HSE06 gives Sn on the Ge site (SnGe) in ordered GeSe<sub>0.75</sub>S<sub>0.25</sub> (No. 2) (ordered alloy, 2i site coordinated by 1 S and 2 Se, mean distance 2.53 Å) a shortest Sn–S bond length, q = 0 of 2.63 Å and a magnitude of the Sn displacement from its lattice site for defect charge 0 of 0.18 Å.